Calculated properties

RPBE run on Os/Ni(100) (single adatom) finished: nearest-neighbor Ni distance at the lowest-energy site = 2.37 angstrom, zad − z_top(clean) at the lowest-energy site = 1.58 angstrom, Bader partial charge at the energetically preferred site = -0.19 e, magnitude of the adatom's Hirshfeld magnetic moment (spin only) at the lowest-energy site = 2.05 Bohr magnetons
r2SCAN+rVV10 run on a single Ag adatom on bare NiAl(110) finished: distance to the closest Ni atom at the transition state for the easiest surface hop = 2.45 angstrom, Δz from the clean surface's topmost atom, at the saddle point of the hop with the lowest activation energy = 1.98 angstrom, atoms-in-molecules (AIM) charge at the saddle point of the minimum-barrier hop = -0.24 e, absolute value of the Hirshfeld-projected spin moment on the adatom, easiest-hop TS = 0.00 Bohr magnetons